| crystal | case | theory | remark | result |
|---|---|---|---|---|
| amorphous 5:1:6 indium-gallium-zinc oxide | In atom (bonded to 5 O; 3.37 Å from the defect) at an O vacancy (charge 0; the missing O was bonded to 3 In; nearest metals In at 1.3 Å, In at 2.2 Å, In at 3.0 Å, Zn at 3.3 Å and In at 3.3 Å) | r²SCAN | such values missed their lab check, which had only other elements; a learned potential made the glass; includes a lasting rearrangement of the glass; the sign means little, as η is near 1 | C_Q(¹¹⁵In) -148 MHz; quadrupolar asymmetry parameter ηQ 0.90 |
| amorphous InGaZnO4 (cooled at 270 K/ps) | In atom (bonded to 5 O; to 4 O without the defect; 2.63 Å from the defect) at interstitial H (charge -1; as a hydroxyl; nearest metals Zn at 2.2 Å, Zn at 2.3 Å, In at 2.5 Å, In at 2.6 Å and In at 2.7 Å) | LAK on r²SCAN geometries | such values missed their lab check, which had only other elements; a learned potential made the glass; metals trap two of the electrons, and in HSE06 such forms are almost never as stable as charge +1; includes a lasting rearrangement of the glass | C_Q(¹¹⁵In) 269 MHz |
| amorphous In-Ga-Zn oxide (In:Ga:Zn = 4:1:1) | In atom (bonded to 5 O at 2.07 to 2.27 Å), defect-free, quenched sample 1 | r²SCAN with semicore states | such values missed their lab check, which had only other elements; a learned potential made the glass | C_Q(¹¹⁵In) 254 MHz |
| a-In-Ga-O (cation ratio In:Ga = 1:1) | In atom (bonded to 5 O; 2.99 Å from the defect) at interstitial H (charge +1; as a hydroxyl; nearest metals Ga at 2.5 Å, Ga at 2.6 Å, In at 2.7 Å, In at 3.0 Å and In at 3.0 Å) | LAK on r²SCAN geometries | such values missed their lab check, which had only other elements; a learned potential made the glass | C_Q(¹¹⁵In) -112 MHz |
| a-In-Zn-O (cation ratio In:Zn = 1:3) | In atom (neighbours O at 2.09, 2.13, 2.19, 2.20 and 2.28 Å; H at 2.00 Å; nearest metal Zn at 2.82 Å; 2.0 Å from the defect) at interstitial H (charge -1; as H on metal; nearest metals In at 2.0 Å, In at 2.1 Å, Zn at 2.4 Å, Zn at 2.6 Å and Zn at 2.7 Å) | LAK on r²SCAN geometries | such values missed their lab check, which had only other elements; a learned potential made the glass; usually not the lowest form at this charge | C_Q(¹¹⁵In) 123 MHz; quadrupolar asymmetry parameter ηQ 0.62 |
| amorphous In-Zn oxide (In:Zn = 1:1) | In atom (bonded to 5 O; 3.52 Å from the defect) at interstitial H (charge +1; as a hydroxyl; nearest metals Zn at 2.5 Å, In at 2.6 Å, In at 2.6 Å, Zn at 2.6 Å and Zn at 2.9 Å) | r²SCAN | such values missed their lab check, which had only other elements; a learned potential made the glass; includes a lasting rearrangement of the glass | C_Q(¹¹⁵In) -99 MHz; quadrupolar asymmetry parameter ηQ 0.71 |
| amorphous In-Ga-Zn oxide (In:Ga:Zn = 2:1:2) | In atom (bonded to 5 O; 3.78 Å from the defect) at interstitial H (charge +1; as a hydroxyl; nearest metals In at 2.6 Å, In at 2.7 Å, Zn at 2.7 Å, Zn at 2.8 Å and Zn at 3.0 Å) | HSE06 on r²SCAN geometries | such values missed their lab check, which had only other elements; a learned potential made the glass; the sign means little, as η is near 1 | C_Q(¹¹⁵In) 264 MHz |
| amorphous In-Ga-Zn oxide (In:Ga:Zn = 2:1:1) | In atom (with a share of the trapped electrons; neighbours O at 2.11, 2.20, 2.32 and 2.56 Å; nearest metal In at 2.90 Å; 4.99 Å from the defect) at an O vacancy holding one H (charge -1; as H on metal; the missing O was bonded to 3 In and 1 Zn; nearest metals Zn at 1.9 Å, In at 2.2 Å, In at 2.2 Å, In at 2.8 Å and Zn at 3.5 Å) | r²SCAN | such values missed their lab check, which had only other elements; a learned potential made the glass; it may ionize in a larger cell; metals trap two of the electrons, and in HSE06 such forms are almost never as stable as charge +1 | C_Q(¹¹⁵In) -335 MHz; quadrupolar asymmetry parameter ηQ 0.53 |